First-principles data

At the PBEsol on HSE06 geometries level, the vacancy-Cd pair (Vac_N–Cd_Ga) in GaN (charge +1, spin 1/2, about Cs symmetry, nucleus: Ga with 3 N at 1.89 Å, 3.24 Å from the atom with the most spin) (remark: this charge is never the stable one) shows a ⁶⁹Ga quadrupole coupling constant of 87.4 MHz and a Voronoi spin population of the atom of 0.101 electrons.
At the DD-PBE0 on HSE06 geometries level, Tc on Ga's site in monoclinic Ga2O3 (charge +1, spin 3/2, on the Ga site with 6 O at a mean 2.00 Å, about Cs symmetry, nucleus: Ga with 6 O at 1.92 to 2.13 Å, 3.1 Å from the atom with the most spin, mean of 2 alike) shows a ⁶⁹Ga quadrupole coupling constant of 11.7 MHz and a Voronoi spin population of the atom of 0.008 electrons.
According to HSE06, Ga on In's site next to Zn on In's site in bixbyite In2O3 in Ia-3 (charge 0, spin 1/2, on the In site with 6 O at a mean 2.18 Å and the In site with 6 O at a mean 2.19 Å, about C1 symmetry, nucleus: Ga with 6 O at 1.97 to 2.12 Å, part of the defect, 2.12 Å from the atom with the most spin) (remark: a lower, rearranged state exists) has a ⁶⁹Ga quadrupole coupling constant of 15.6 MHz, a η_Q of 0.85, a Voronoi spin population of the atom of -0.007 electrons, an atomic s spin population ρ_s (PAW sphere) of -0.003 electrons, a local p-channel spin population (PAW-sphere projection) of -0.005 electrons and a d-projected spin magnetization within the atom's PAW sphere of -0.001 electrons.
According to DD-PBE0 on HSE06 geometries, N on O's site next to N on O's site in InGaZnO4 in P2/m (Ga and Zn ordered in rows, charge +1, spin 1/2, on the O site with 2 Ga and 2 Zn at a mean 1.99 Å and the O site with 2 Ga and 2 Zn at a mean 1.99 Å, about C2h symmetry, nucleus: Ga with 5 O at 1.88 to 2.16 Å, 3.55 Å from the atom with the most spin, mean of 4 alike) (remark: the sign means little, as η is near 1) has a ⁶⁹Ga quadrupole coupling constant of -8.60 MHz.
At the r²SCAN on HSE06 geometries level, Ga on Zr's site next to Sc on Zr's site in monoclinic ZrO2 in P21/c (charge -1, spin 1/2, about C1 symmetry, nucleus: Ga with 6 O at 1.92 to 2.11 Å, part of the defect, 2.11 Å from the atom with the most spin) (remark: this charge is never the stable one) shows a ⁶⁹Ga quadrupole coupling constant of 19.0 MHz and a Voronoi spin population of the atom of -0.008 electrons.